| Compound | Symmetry | System | Method | Remark | Result |
|---|---|---|---|---|---|
| Pd6 Sn1 Te2 | P-62m, hexagonal | substitutional phosphorus impurity at the tellurium site (PTe), 1 of 6 replaced | HSE06 | - | density of states within about 0.4 eV of the Fermi level 0.348 states/eV per atom |
| As1 Cu1 Ge1 Te1 | R3m, rhombohedral | neutral germanium vacancy defect (VGe), 28-site supercell | PBEsol+D3(BJ) | - | density of states within about 0.4 eV of the Fermi level 0.372 states/eV per atom |
| Au2 Ga1 La2 | P4/mbm, tetragonal | substitutional lutetium impurity at the lanthanum site (LuLa), 1 of 12 replaced | r2SCAN | - | density of states within about 0.4 eV of the Fermi level 0.657 states/eV per atom |
| SrCa2Pd2 | P4/mbm | neutral Ca vacancy, 30-atom cell | r2SCAN | - | density of states within about 0.4 eV of the Fermi level 0.443 states/eV per atom |
| In3Te4 | R-3m | Ga substituting for In (site 1 of 2), 1 in 12 | HSE12 | - | density of states within about 0.4 eV of the Fermi level 0.165 states/eV per atom |
| Al8 Cu3 Ru1 | C222, orthorhombic | neutral antisite ruthenium on the copper sublattice (RuCu) (site 1 of 3), 36-site supercell | r2SCAN | - | density of states within about 0.4 eV of the Fermi level 0.369 states/eV per atom |
| Mg3ScZn8 | P3m1 | neutral Mg-on-Zn antisite (site 2 of 4), 36-atom cell | MS1 | - | density of states within about 0.4 eV of the Fermi level 0.343 states/eV per atom |
| Ag6 Ca1 Ga4 | P-6m2, hexagonal | substitutional germanium impurity at the gallium site (GeGa) (9-fold site), 1 of 12 replaced | PBEsol | - | density of states within about 0.4 eV of the Fermi level 0.353 states/eV per atom |
| Se5 Si1 Y5 | C2/m, monoclinic | - | HSE06 | - | density of states within about 0.4 eV of the Fermi level 0.188 states/eV per atom |
| Cr1 Ni4 Zr1 | F-43m, cubic | substitutional tantalum impurity at the zirconium site (TaZr), 1 of 4 replaced | HISS | not the ground state | density of states within about 0.4 eV of the Fermi level 0.404 states/eV per atom; spin polarisation near the Fermi level -10.21 %; net spin moment of the cell 24.75 μB; largest spin moment on one atom 3.920 μB |
| Nb12PtSn3 | Pmmm | neutral Nb vacancy (site 5 of 5), 32-atom cell | PBEsol | - | density of states within about 0.4 eV of the Fermi level 0.990 states/eV per atom |
| K1 Te5 Tl1 | Cm, monoclinic | substitutional lead impurity at the thallium site (PbTl), 1 of 4 replaced | PBEsol | - | density of states within about 0.4 eV of the Fermi level 0.234 states/eV per atom |
| A15 V3Ni | - | substitutional antimony impurity at the nickel site (Sb_Ni), 12.5% Sb-doped | r2SCAN | - | density of states within about 0.4 eV of the Fermi level 1.207 states/eV per atom |
| In1 Sc1 Zn1 | P63mc, hexagonal | neutral scandium vacancy defect (VSc), 36-site supercell | vdW-DF2 | - | density of states within about 0.4 eV of the Fermi level 0.507 states/eV per atom |
| In3 Ir2 Rh1 Ti3 | P-62m, hexagonal | - | HSE06 | doubtful: the average over energy may be far from the value at the Fermi level itself, and can even change the other way | density of states within about 0.4 eV of the Fermi level 0.202 states/eV per atom |
| Pt4 S1 Se9 V1 | P3m1, trigonal | neutral platinum vacancy defect (Va_Pt) (site 2 of 4), 45-site supercell | r2SCAN+D3(BJ) | - | density of states within about 0.4 eV of the Fermi level 0.400 states/eV per atom; spin polarisation near the Fermi level 31.96 %; net spin moment of the cell 5.532 μB; largest spin moment on one atom 1.752 μB |